Calculated properties

Compound	Symmetry	System	Functional	Remark	Result
diamond (carbon)	-	substitutional Mg atom adjacent to a substitutional As atom, charge 0, spin 1/2, about C3v symmetry, nucleus: C with 3 C at 1.48 to 1.57 Å and 1 Mg at 1.82 Å, 2.48 Å from the atom with the most spin, mean of 3 alike	r2SCAN on HSE06 geometries	in a test radical the isotropic part was over 25% off the all-electron value	isotropic ¹³C hyperfine coupling constant 52.8 MHz; b(¹³C) (where A∥ = a + 2b) 17.9 MHz
silicon	-	substitutional Te atom adjacent to a substitutional Sn atom, N↑ − N↓ equivalent to 0 μB at q = +2 and 1 μB at q = +1	hybrid DFT (HSE06)	such energies were too low in their lab check	classical (Franck-Condon) emission energy for radiative electron capture at charge +2 0.34 eV; vertical defect-to-conduction-band transition energy, initial charge +1 0.40 eV; E_em for hole capture at q = +1 (vertical, if radiative) 0.73 eV; vertical excitation energy from the VBM to the defect level, initial charge state +2 0.80 eV
amorphous In-Ga oxide (In:Ga = 1:2)	-	O atom (bonded to 1 In and 2 Ga; 3.45 Å from the defect) at interstitial H (charge -1; as H on metal; nearest metals Ga at 1.7 Å, In at 1.9 Å, Ga at 3.0 Å, Ga at 3.3 Å and In at 3.3 Å)	LAK on r2SCAN geometries	such values missed their lab check; a learned potential made the glass; usually not the lowest form at this charge	¹⁷O quadrupolar coupling constant C_Q 3.84 MHz
hexagonal lanthanum oxide	-	Cu substituting for La, charge +2, spin 1, about C1 symmetry, nucleus: La with 7 O at 2.33 to 2.78 Å, 2.78 Å from the atom with the most spin, mean of 2 alike	hybrid DFT (HSE06)	a lower, rearranged state exists; the isotropic part lacks core polarization	¹³⁹La isotropic hyperfine coupling constant -6.22 MHz; anisotropic ¹³⁹La hyperfine coupling constant b (A∥ = a + 2b) -0.58 MHz
initially bare α-MoO3(010), after replacing 3.1 O per nm² by S	-	surface area of 1.29 nm² per cell	rev-vdW-DF2//r2SCAN+rVV10	the slab may be too thin	shift of the vacuum level from the unmodified surface, relative to the potential deep in the slab -0.63 eV
Sn-doped monoclinic ZrO2 (P21/c) with 6.25% of cation sites substituted	-	0% biaxial strain relative to the polar phase's (001) plane, lowest-energy orientation for this phase, one Zr30Sn2O64 SQS cell	r2SCAN+rVV10	-	effective coordination number of Sn 6.6; average first-shell bond length of Sn 2.118 angstrom; effective coordination number of Zr 6.7; average first-shell bond length of Zr 2.142 angstrom; effective coordination number of O 3.4; average first-shell bond length of O 2.140 angstrom
(100) germanium with a 2×1 dimer reconstruction and every dimer atom singly H-terminated	-	etch step Br2(g) → Br (on a further H) + Br (on the site's own Ge and its neighbour Ge), with the surface's Ge-Ge (the named bond) and Ge-H parted, which frees HBr (the first reaction of Br2 near the Ge-Ge dimer bond of (*Ge)2(*GeH)GeBr), simulation cell of 1.28 nm²	transition-state theory on HSE06-D3(BJ)//r2SCAN+rVV10	r2SCAN+rVV10 missed its lab check on barriers; another bond may react more easily	log base 10 of the number of barrier crossings per second per open site from the gas at 25 °C and 1 Torr 1.9; log base 10 of the number of barrier crossings per second per open site from the gas at 250 °C and 1 Torr 2.1; log base 10 of the number of barrier crossings per second per open site from the gas at 600 °C and 1 Torr 2.3; log10 k (k in s⁻¹, reaction from the adsorbed state, 25 °C) 5.1; log10 k (k in s⁻¹, reaction from the adsorbed state, 250 °C) 8.3; log10 k (k in s⁻¹, reaction from the adsorbed state, 600 °C) 9.9
CF3C(O)2CC(CF3)O* on Rh(100)	-	-	optB88-vdW//rev-vdW-DF2	the same calculation in rev-vdW-DF2 missed its lab check	formation energy with H2O(g), CH4(g), HF(g) and H2(g) as reference species 8.91 eV
orthorhombic nickel monosilicide	#62	self-supporting film (orientation (001), thickness 1.11 nm), 16-atomic-layer slab, both surfaces Si-terminated, unrelaxed spacing of 0.59 Å to the subsurface Ni layer, ordered O adlayer (5.9 atoms/nm²) on the top surface, T = 300 K, transport along [010]	RPBE on rescaled r2SCAN geometries	not checked against measurements	ballistic conductance per unit width at E − E_F = -0.2 eV 6.19 G₀/nm; ballistic conductance per unit width at E − E_F = -0.1 eV 5.65 G₀/nm; ballistic conductance per unit width at E − E_F = +0.1 eV 6.06 G₀/nm; ballistic conductance per unit width at E − E_F = +0.2 eV 5.89 G₀/nm
1 ML H(fcc)/Ru(0001)	-	surface Ru atom (bonded to 2 H and 9 Ru; level with the adsorbate-free surface's top heavy atom; one of 3 alike) beside reacted Mo(NtBu)2(NMe2)2 (turned into C12H31MoN4 (with H from the slab, with no bond to the surface)), coverage 0.63 × 10¹⁴ cm⁻²	r2SCAN on r2SCAN+rVV10 geometries	other products may be lower	Q_Bader of Ru (ground state) 0.08 e; atoms-in-molecules (AIM) charge on Ru with the core vacancy present and its charge counted -0.23 e
one Mo atom coadsorbed with 0.25 monolayer of S on Co(0001)	-	-	transition-state theory on RPBE	not checked against measurements; the added element's arrangement is assumed; the prefactor is assumed, and may be tenfold off	k_hop per path along the easiest direction (T = 25 °C) 3.3 s⁻¹; k_hop per path along the easiest direction (T = 100 °C) 1200 s⁻¹
aluminum nitride	-	interstitial H atom adjacent to Ga substituting for Al, defect charge -1, Cs point symmetry	DFT (r2SCAN)	-	average H–Al bond length over 3 bonds to the defect H 1.749 angstrom; total spin moment m_spin 0 Bohr magnetons
c-indium oxide	-	Te substituting for O, N↑ − N↓ equivalent to 1 μB at q = +1 and 0 μB at q = 0	hybrid DFT (HSE06)	one charge is never the lowest (negative U); the host also self-traps holes; from an extrapolated curve; such barriers missed their lab check, and real ones can be far lower	classical hole-capture energy barrier from the crossing of the configuration-coordinate curves, initial charge 0 0.49 eV
monoclinic YAl3N4	#8	Ce substituting for Y, chemically ordered alloy	DD-RSH-CAM	-	shortest Ce–N separation, defect charge +1 2.09 angstrom; Ce displacement from the ideal lattice site, charge state +1 0.01 angstrom; shortest Ce–N separation, defect charge 0 2.19 angstrom; Ce displacement from the ideal lattice site, charge state 0 0.03 angstrom
initially clean Nb(110) after adsorption of 3.3 O atoms per nm²	-	removal of one surface atom as Nb(g), surface area of 0.92 nm² per cell	r2SCAN+rVV10	not checked against measurements; an upper bound	lowest-energy removal cost among the sites examined, any ligands taken off the surface 8.15 eV
Ta2N	P-3m1	free-standing 0.79 nm diameter [0001] nanowire, 18 atoms per repeat, as Ta12N6	DFT (r2SCAN)	this method missed its lab check on elements' work functions; magnetic here, unlike the bulk, perhaps spuriously	Φ 3.74 eV
bare, unpassivated (100) MgO	-	Cl atom (in Cl3Si; bonded to Si, and to Mg of the surface; Cl-Si 2.19 Å, Cl-surface Mg 2.67 Å; one of 2 alike) of the adsorbed product of the step Si2Cl6 → SiCl3* + SiCl3* (SiCl3 = trichlorosilyl), coverage 0.71 × 10¹⁴ cm⁻²	r2SCAN on r2SCAN+rVV10 geometries	the product may have lower forms	Q_Bader of Cl (ground state) -0.80 e; atoms-in-molecules (AIM) charge on Cl with the core vacancy present and its charge counted -0.05 e; adsorbate Bader electron gain in the core-hole state (overstates charge transfer) 0.12
amorphous In-Ga-Zn oxide (In:Ga:Zn = 1:4:1)	-	O atom (bonded to 2 Ga and 1 Zn; to 1 In, 2 Ga and 1 Zn without the defect; 3.89 Å from the defect) at an O vacancy holding one H (charge -1; as H on metal; the missing O was bonded to 1 In, 1 Ga and 2 Zn; nearest metals Zn at 1.9 Å, Zn at 2.0 Å, Ga at 2.2 Å, In at 2.2 Å and Ga at 3.4 Å)	HSE06 on r2SCAN geometries	such values missed their lab check; a learned potential made the glass; metals trap two of the electrons, and in HSE06 such forms are almost never as stable as charge +1; includes a lasting rearrangement of the glass; the sign means little, as η is near 1	¹⁷O quadrupolar coupling constant C_Q 4.10 MHz
interstitial H in amorphous Ga-Zn-O with an Ga/Zn atomic ratio of 5/1	-	sample #7 (174 atoms), Fermi level at the CBM, relative to ½H2	DD-PBE0	a learned potential made the glass; not checked against measurements	minimum formation energy among the sites for charge +1 0.38 eV
SiO2 on the {0001} faces of 4H-SiC	-	C atom (bonded to 3 Si at 1.79 to 1.80 Å; 2.0 Å from the defect's centre; 5.9 Å into the 4H-SiC from the interface at the C face (000-1) of 4H-SiC) at a Si vacancy (charge -2; spin moment 2 μB; 3.8 Å into the 4H-SiC from the interface at the C face (000-1) of 4H-SiC) in a stack	hybrid DFT (HSE06)	one small model of the interface	q_C (IAO, ground state) -1.14 e
(101) face of alpha-cristobalite SiO2 carrying 4.9 hydroxyls per square nanometre as single silanols	-	C atom (in C2H6GaO3; bonded to 3 H and Ga) of the adsorbed product of the step O-GaMe2* + O3 → O-GaMe(OOOMe)* (earlier: GaMe3 binds at O-H and loses Me as CH4), coverage 0.61 × 10¹⁴ cm⁻²	HSE06 ΔSCF on r2SCAN+rVV10 geometries	not checked against measurements; the product may have lower forms	ΔE_B(C 1s) relative to gas-phase TMGa (C bound to 3 H and Ga) 0.26 eV
cubic MgZn3Se4	#215	Rh substituting for Mg, chemically ordered alloy	DFT (r2SCAN)	-	shortest Rh–Se separation, defect charge -1 2.50 angstrom; Rh displacement from the ideal lattice site, charge state -1 0.27 angstrom
amorphous Si3N4 with 4.3 NH2/nm² and 4.3 NH/nm²	-	band of the bend of NH bonded to Hf and two Si (the higher in wavenumber of 2 such; one mode per cell) at the reacting site after the step N-H* + Hf(NMe2)4 → N-Hf(NMe2)3* + HNMe2, in-plane cell area of 1.2 nm²	r2SCAN+rVV10	such values missed their lab check in r2SCAN+rVV10; one small patch, and a learned potential made the glass; the product may have lower forms	harmonic vibrational wavenumber ν̃ 1182 cm^-1; harmonic frequency of the deuterated isotopologue (D replacing H) 915 cm^-1
Pt/Ag(111) (single adatom, 1.5% biaxial compression)	-	-	transition-state theory on r2SCAN+rVV10	not checked against measurements; only a scale, as the barrier is under 3 kT	k_hop per path along the easiest direction (T = 25 °C) 3.3e+11 s⁻¹; k_hop per path along the easiest direction (T = 100 °C) 4.6e+11 s⁻¹; k_hop per path along the easiest direction (T = 250 °C) 6.8e+11 s⁻¹; k_hop per path along the easiest direction (T = 400 °C) 8.5e+11 s⁻¹